At the r2SCAN+rVV10 level, the (10-10) surface of MoAgAsS (P63mc) shows a surface energy σ of 1.42 J m-2.

At the r2SCAN+U+rVV10 level, RuCrSbO7 (P-1) shows a ΔE_f of -1.50 eV atom⁻¹.

At the HSE06 level, α-magnesium sulfate shows a calculated direct band gap of 7.98 eV.

According to HSE06, Ga2Na4S5 (P21/c) has an atomic volume of 22.3 Å³/atom.

At the r²SCAN level, FeAl2Ge (Pna21) shows a ρ of 5.24 g/cm3, an energy of cohesion of 3.98 eV atom⁻¹ and a total DOS at the Fermi energy of 0.293 per eV per atom.

At the r2SCAN+DMFT at 600 K with a fixed double counting level, Al2Fe2YC (P4/mmm) (double counting: fixed, bands: r2scan, kelvin: 600) shows a smaller of the magnetic-ion shares of the valence and conduction band edge states in DMFT, taken as 0 when no gap exists or a wide band sets it of 0.00 %.

At the r²SCAN level, Ni5B3 (I4/mcm) shows a net magnetic moment μ of 0.00 μ_B/atom.

At the HSE06 with spin-orbit coupling level, rock-salt cadmium telluride shows a HSE06 band gap reduction due to spin-orbit coupling of 0.00 eV.

According to PET-OMat, harmonic, on a structure that the potential relaxed and DFT didn't, SrFeAsO (Imm2) has a lowest zone-center optical phonon frequency (MLIP, imaginary shown as negative) of 30 cm⁻¹, a highest zone-centre mode wavenumber from an ML force field neglecting LO/TO splitting of 608 cm⁻¹, a lowest cell-doubling zone-boundary phonon frequency (MLIP, imaginary modes shown as negative) of 15 cm⁻¹, a wavenumber of the largest imaginary mode from a machine-learned force field (written as negative, 0 if absent) of 0 cm⁻¹, a highest phonon frequency from a machine-learned interatomic potential of 622 cm⁻¹ and an average vibrational frequency calculated with a machine-learned force field of 211 cm⁻¹.

According to r²SCAN, Re2MoTi (Fm-3m) has a ρ of 14.23 g/cm3, an energy above the convex hull of competing phases of -30 meV/atom, an energy of cohesion of 6.69 eV atom⁻¹ and a total DOS at the Fermi energy of 0.32 per eV per atom.

At the r²SCAN level, VBaSe4 (Pc) shows a ρ of 5.33 g/cm3, an energy above the convex hull of competing phases of 7 meV/atom and an energy of cohesion of 4.04 eV atom⁻¹.

At the r²SCAN level, the (10-13) surface of PtHg (P6/mmm) shows a surface energy σ of 1.03 J m-2.

According to r²SCAN, HfInAuF6 (P-1) (NSP calculation) has a ρ of 7.49 g/cm3, an energy of cohesion of 5.01 eV atom⁻¹ and a total DOS at the Fermi energy of 0.033 per eV per atom.

According to r2SCAN+rVV10, InCu5Se4 (P1) has an atomic volume of 19.7 Å³/atom.

At the r²SCAN level, MnV5Nb2SiB4 (P4/mcc) shows a bulk modulus B of 242 GPa.

At the r²SCAN level, Ba9B60O20 (C2) shows an atomic volume of 10.0 Å³/atom.